First-principles data

crystal & system & theory & remark & result \\
\hline
thermal ALD of Mo on Mo(110) from MoOF4, then SiH4 & doses: 10 Pa for 2 s then 100 Pa for 10 s, with 5 s purges & a mean-field microkinetic model on r²SCAN+rVV10//rev-vdW-DF2 (worse than guessing on published processes) & this model missed its lab check; some by-products' volatility is assumed; self-limited growth & net Mo growth per cycle (200 °C) 2.9 atoms/nm²; net Mo growth per cycle (300 °C) 4.8 atoms/nm²; net Mo growth per cycle (400 °C) 6.0 atoms/nm² \\
thermal ALD of MoSi2 on Si-terminated tetragonal MoSi2(112) from MoO2Br2, then SiH4, then H2 & doses: 10 Pa for 2 s then 100 Pa for 10 s then 100 Pa for 10 s, with 5 s purges & a mean-field microkinetic model on RPBE//rev-vdW-DF2 (worse than guessing on published processes) & this model missed its lab check; some by-products' volatility is assumed; saturation is unsure, as dense layers rebuild the surface; no growth of MoSi2, with solid SiO2 favoured; that may be false, as this functional puts deposition too far uphill & net Mo growth per cycle (200 °C) 0.00 atoms/nm²; net Si growth per cycle (200 °C) 0.00 atoms/nm² \\